Computed values

crystal, symmetry, case, method, remark, result
"aqueous conversion of [InF(OH)(H2O)4]⁺ (octahedral, singlet) to [InF(OH)(H2O)5]⁺ (pentagonal bipyramidal, singlet)", -, balanced with H2O(l), ωB97M-V/SMD//B3LYP-D4 with 12 explicit outer waters and a learned potential's vibrations, not checked against measurements; unsure by about 10 kJ/mol, ΔG° at 25 °C 12.0 kJ mol⁻¹
sapphire (aluminum oxide), -, "(H_i–Y_Al) defect complex, charge +1, C1 symmetry, local vibrational mode: the 3rd highest of 3, a bend or wag of H across its bond to O", RPBE at r2SCAN's lattice, "its lab check passed, but had no case like this; may lie within the host's longitudinal optical band", harmonic vibrational wavenumber 908 cm-1
CuI/Cu(111), -, -, RPBE//rev-vdW-DF2, the same calculation in rev-vdW-DF2 missed its lab check, "chemisorption or physisorption energy (negative if bound) -1.72 eV; energy of formation from Cu(s), HI(g) and H2(g) -0.54 eV"
diamond cubic Si, Fd-3m, "N on Si's site, charge -1, atom: Si with 3 Si at 2.32 to 2.33 Å, 3.1 Å from the defect", PBEsol ΔSCF on r2SCAN geometries, such values missed their lab check; one k-point can split like atoms by about 0.3 eV; the frozen core may make Si's shifts 10 to 20% too large, Si 2p BE shift vs. pristine crystal -1.15 eV